crystal & space group & theory & result \\
\hline
Zr-Fe-Ga compound Zr8FeGa2 & C2/m, #12 & r2SCAN meta-GGA & gallium 4p occupation number per atom 2.5; occupied Ga 4p band centre relative to EF -2.15 eV \\
ordered Ba0.2Ca0.8 & I4/m, #87 & r2SCAN meta-GGA & barium 5p occupation number per atom 6.0; occupied Ba 5p band centre relative to EF -14.44 eV \\
C15H13AgN8O3 & P-1 & r2SCAN+rVV10 & nitrogen 2p occupation number per atom 3.0; nitrogen 2p band centre (filled states only, valence band top at zero) -5.29 eV; hydrogen 1s occupation number per atom 0.7; hydrogen 1s band centre (filled states only, valence band top at zero) -6.01 eV \\
Fe2CoSn3 & Cmmm & r2SCAN meta-GGA & tin 5p occupation number per atom 2.8; occupied Sn 5p band centre relative to EF -3.77 eV \\